[r2SCAN+rVV10] Ge(100)-(2×1), with one F on each dimer atom, etch step (*Ge)2(*GeF)GeF + F2(g) → (*Ge)(*GeF)GeF2 + *GeF (F2 breaking the Ge-Ge back bond), 1.28 nm² cell: length of the new Ge-F bond in the product (shorter of two) = 1.72 Å, length of the new Ge-F bond in the product (longer of two) = 1.80 Å
[r2SCAN+rVV10] fluorine-passivated Si₀.₅Ge₀.₅(100)-2×1 surface with a single F bonded to every dimer atom, etch step (*Ge)(*Si)(*SiF)GeF + HF(g) → (*Ge)(*SiF)GeF2 + *SiH (HF breaking the Ge-Si back bond), initial Ge coordination: F 1.75, Si 2.40, Si 2.47, Ge 2.44 Å, 2.40 Å bond broken, cell area 1.22 nm² (remark: one random arrangement of the alloy): length of the new Ge-F bond in the product = 1.74 Å, length of the new Si-H bond in the product = 1.49 Å